Computed values

compound  space group  system  theory  result
ferroelectric orthorhombic HfO2  -  ruthenium atom occupying a hafnium lattice site  DFT-r2SCAN  closest ruthenium–oxygen distance, charge state +4 1.76 Å; Ru dopant offset from the lattice site at q = +4 0.30 Å; closest ruthenium–oxygen distance, charge state +3 1.79 Å; Ru dopant offset from the lattice site at q = +3 0.08 Å; closest ruthenium–oxygen distance, charge state +2 1.86 Å; Ru dopant offset from the lattice site at q = +2 0.06 Å
Cu2O  Pn-3m  ruthenium atom occupying a copper lattice site  DFT-HSE06  closest ruthenium–oxygen distance, charge state +1 1.94 Å; Ru dopant offset from the lattice site at q = +1 0.00 Å; closest ruthenium–oxygen distance, charge state 0 1.97 Å; Ru dopant offset from the lattice site at q = 0 0.00 Å; closest ruthenium–oxygen distance, charge state -1 1.97 Å; Ru dopant offset from the lattice site at q = -1 0.02 Å
rutile O2Ti  P4_2/mnm  ruthenium interstitial  DD-RSH-CAM  closest ruthenium–oxygen distance, charge state +6 1.81 Å; closest ruthenium–oxygen distance, charge state +5 1.86 Å; closest ruthenium–oxygen distance, charge state +4 1.87 Å; closest ruthenium–oxygen distance, charge state +3 1.97 Å; closest ruthenium–oxygen distance, charge state +2 1.99 Å; closest ruthenium–oxygen distance, charge state +1 1.99 Å
B-Ta2O5  C2/c  interstitial Ru  DFT-r2SCAN  closest ruthenium–oxygen distance, charge state +6 1.82 Å; closest ruthenium–oxygen distance, charge state +5 1.90 Å; closest ruthenium–oxygen distance, charge state +4 1.92 Å; closest ruthenium–oxygen distance, charge state +3 1.99 Å; closest ruthenium–oxygen distance, charge state +2 2.05 Å; closest ruthenium–oxygen distance, charge state 0 2.01 Å